ZrCuGaSn in P-1 by DFT (PBEsol) -> average volume per atom 17.4 Å^3/atom
Li<sub>5</sub>HF<sub>4</sub> in R-3m, +2% equibiaxial strain in (0001) by r2SCAN+rVV10 -> elastic strain energy 3.262 meV/atom, average in-plane stress (tensile positive) 3.187 GPa
Mg<sub>2</sub>NbPd<sub>3</sub> in P4/mmm by r2SCAN meta-GGA -> lattice parameter along the a axis 2.938 Å, c-axis length 10.94 Å, mass per unit volume 8.104 g cm⁻³, mean nearest-neighbour (NN) spacing 2.746 Å
CdLiVO4 in Cmcm, at 5 GPa by DFT (PBEsol) -> average volume per atom 11.6 Å^3/atom
HfTiWSn in P4mm by r2SCAN meta-GGA -> enthalpy of formation -0.21 eV atom⁻¹
Ti4RuPd in P4/mmm, -3% biaxial strain in the (001) plane, other dimensions held by HSE06 hybrid DFT -> softest optical mode frequency at q = 0 (negative if unstable) 115.3 cm-1
MoNbPd<sub>4</sub> in Pmmm by TM -> electronic density of states near the Fermi level (within about 0.2 eV) 0.643 states/eV per atom
MgZn<sub>5</sub>S<sub>4</sub>Se<sub>2</sub> in P3m1, -2% equibiaxial strain in (0001) by DFT (PBEsol) (remark: without LO-TO splitting) -> highest phonon wavenumber at q = 0 (without LO–TO splitting) 397 cm-1
Zr2FePd in P4/mmm by r2SCAN meta-GGA -> computed bandgap 0.00 eV
magnesium metasilicate post-perovskite by r2SCAN+rVV10 -> computed bandgap 6.14 eV; vs experimental value: MgSiO3 (enstatite, Pbca): band gap = 8.8 eV (300 K, normal-incidence specular reflectance)
Ga<sub>2</sub>AlP<sub>2</sub>As in I-4m2, -2.25% equibiaxial strain in (001) by r2SCAN-L -> elastic strain energy 11.06 meV/atom, average in-plane stress (tensile positive) -3.083 GPa
L12 Ni<sub>3</sub>Fe, +1.2% equibiaxial strain in (001) by MACE-MPA-0 (machine-learned potential) (remark: without LO-TO splitting) -> highest phonon wavenumber at q = 0 (without LO–TO splitting) 265 cm-1
BaSrGe<sub>2</sub>O<sub>6</sub> in Fm-3m by HSE06 hybrid DFT -> computed E<sub>g</sub> (direct) 1.516 eV
Ba<sub>3</sub>SrGa<sub>4</sub>Si<sub>4</sub> in P-6m2 by r2SCAN+rVV10 -> electronic density of states near the Fermi level (within about 0.4 eV) 0.401 states/eV per atom
Ra2TeF2 in I4/mmm by sX-LDA -> average volume per atom 27.2 Å^3/atom
GeSiC2 in P-4m2, +3% biaxial strain in the (001) plane by r2SCAN meta-GGA -> lattice parameter along the a axis 3.251 Å, c-axis length 4.366 Å, mass per unit volume 4.488 g cm⁻³, mean nearest-neighbour (NN) spacing 1.941 Å, smallest first-neighbour distance of germanium 1.995 Å, distance from Ge to its farthest first-shell neighbor 1.995 Å
MnSnF<sub>6</sub> in Fm-3m by AM05 (remark: not the ground state; doubtful) -> orientationally averaged effective hole mass (harmonic average) 1.834 m_0
ZnPd<sub>2</sub>Cu in Fm-3m, +0.8% equibiaxial strain in (110) by CHGNet 0.3.0 (machine-learned potential) -> elastic strain energy 0.793 meV/atom, average in-plane stress (tensile positive) 1.095 GPa
CdZn3SeS2Te in Cm by r2SCAN meta-GGA (remark: doubtful) -> orientationally averaged effective hole mass (harmonic average) 0.379 m_0
Ti<sub>4</sub>Zn in I4/mmm, -1.2% equibiaxial strain in (100) by HSE06 hybrid DFT -> average volume per atom 16.4 Å^3/atom
GaAl<sub>2</sub>PAs<sub>2</sub> in I-4m2, +3.6% biaxial strain parallel to (001), zero out-of-plane strain by HSE06 hybrid DFT -> computed E<sub>g</sub> (direct) 1.798 eV
BaSrAsI in R3m, -1.6% equibiaxial strain in (11-20) by vdW-DF2 -> average volume per atom 40.8 Å^3/atom
SrPdO<sub>3</sub> in P6<sub>3</sub>22 by r2SCAN+D3(BJ) -> enthalpy of formation -1.65 eV atom⁻¹
CoI<sub>3</sub> in R-3, at p = 1.5 GPa by rVV10 -> computed E<sub>g</sub> (direct) 0.663 eV
BeO in F-43m by sX-LDA -> computed E<sub>g</sub> (direct) 9.348 eV; vs experimental value: BeO (P63mc): band gap = 10.4 eV
Nb<sub>10</sub>SnPb in C2/m by PBEsol+DMFT -> computed bandgap 0.00 eV
MoVRuC in P-3m1 by rMS-RPBEl (remark: doubtful: it includes the strain energy of another functional's geometry) -> enthalpy of formation -0.18 eV atom⁻¹
RbInO<sub>2</sub> in R-3m, [0001] axis strained uniaxially by -1.5% by r2SCAN+rVV10 -> elastic strain energy 1.925 meV/atom, stress along the uniaxial loading direction (positive for tension) -2.476 GPa
SrMg<sub>2</sub>Bi<sub>2</sub> in P-3m1 by r2SCAN meta-GGA -> average volume per atom 32.0 Å^3/atom
Mg2SiGeAs4 in I-4 by MACE-MPA-0 (machine-learned potential) -> average volume per atom 24.8 Å^3/atom
Rb<sub>2</sub>ZnO<sub>2</sub> in I4/mmm by r2SCAN meta-GGA -> average κ<sub>L</sub> at 300 K 2.333 W/(m K), κ<sub>L</sub> (⊥ c, 300 K) 2.004 W/(m K), c-axis lattice thermal conductivity at 300 K 2.991 W/(m K), directionally averaged lattice thermal conductivity at 300 K without isotope scattering 2.347 W/(m K)
AgAlSeS in I2<sub>1</sub>2<sub>1</sub>2<sub>1</sub> by PET-OMAD-S (machine-learned potential) -> average volume per atom 22.3 Å^3/atom